formula & system & method & remark & out-of-plane component of the cation–anion relative polar displacement for cation layer 7 [Å] & out-of-plane component of the cation–anion relative polar displacement for cation layer 8 [Å] & out-of-plane component of the cation–anion relative polar displacement for cation layer 9 [Å] & out-of-plane component of the cation–anion relative polar displacement for cation layer 10 [Å] & out-of-plane component of the cation–anion relative polar displacement for cation layer 11 [Å] & out-of-plane component of the cation–anion relative polar displacement for cation layer 12 [Å] \\
\hline
shorted capacitor with a tetragonal PbTiO$_3$ (001) ferroelectric layer (P4mm) on SrRuO$_3$(001) with SrO termination and under Al(001) & 17 cation planes with TiO$_2$ terminal layers, cubic perovskite SrRuO$_3$ plus fcc Al taking the film's in-plane lattice constant, abrupt single-domain, P down, numbering from the interface with negative polarization bound charge & r2SCAN+rVV10 & not checked against measurements; an electrode reconstructed & 0.34 & 0.46 & 0.33 & 0.45 & 0.32 & 0.43 \\